DFT results

* monoclinic InGaZnO4 in P2/m, Hg_Ga, ordered cations, spin moment of 1 μB in the 0 charge state and 0 μB in the -1 charge state: HSE06 (remark: such values missed their lab check) Franck–Condon energy EFC in final charge state 0, from the ground-state geometry of initial charge state -1 0.77 eV, Huang–Rhys S of the final charge state 0 after a vertical transition at the geometry of charge state -1 20, effective phonon energy ħΩ in charge state 0, along the 0/-1 configuration coordinate 32 meV, Franck–Condon energy EFC in final charge state -1, from the ground-state geometry of initial charge state 0 0.84 eV, Huang–Rhys S of the final charge state -1 after a vertical transition at the geometry of charge state 0 23, effective phonon energy ħΩ in charge state -1, along the 0/-1 configuration coordinate 30 meV